First-principles data

Calculations on the [0001] step on the (10-10) surface of Ru (P63/mmc) (single-height step modelled by the stepped (2-1-10) surface without reconstruction, terraces 4.0 Å across ending in two closely spaced planes, edge termination ranked second in stability by PBEsol, whose most undercoordinated atom is 5-coordinate Ru) with RPBE on rescaled PBEsol geometries (remark: the same calculation in r2SCAN+rVV10 missed its lab check) yield a step formation energy E_step per unit cell along the step of 1021 meV and a step formation energy β per unit length of 237.4 meV/Å.